Simulation summary

PdSe2 (Pa-3), (001) surface, 12.4 Å film by PBE (remark: doubtful) → density of states within about 0.2 eV of the Fermi level 0.478 states/eV per atom
MnP-type platinum monogermanide(100), 8.7 Å thick by PBE → density of states within about 0.2 eV of the Fermi level 0.447 states/eV per atom
SSnTe (P3m1), free-standing 2D crystal, N = 4 layers by LDA (VWN) → density of states within about 0.2 eV of the Fermi level 0.353 states/eV per atom
CoGeNiSi(110) (Pmm2), 8.9 Å thick by PBEsol → density of states within about 0.2 eV of the Fermi level 0.617 states/eV per atom
W (Im-3m), (110) surface, 11.2 Å film by r²SCAN → density of states within about 0.2 eV of the Fermi level 0.611 states/eV per atom
RuCuAl4 (R-3m), (11-20) surface, 8.2 Å film by PBE → density of states within about 0.2 eV of the Fermi level 0.482 states/eV per atom
NbS$_{3}$SeW (Cm), free-standing 2D crystal, N = 2 layers by PBE+D3(BJ) → density of states within about 0.2 eV of the Fermi level 0.474 states/eV per atom
Pd$_{4}$Se (P-42$_{1}$c) by r²SCAN → density of states within about 0.2 eV of the Fermi level 0.443 states/eV per atom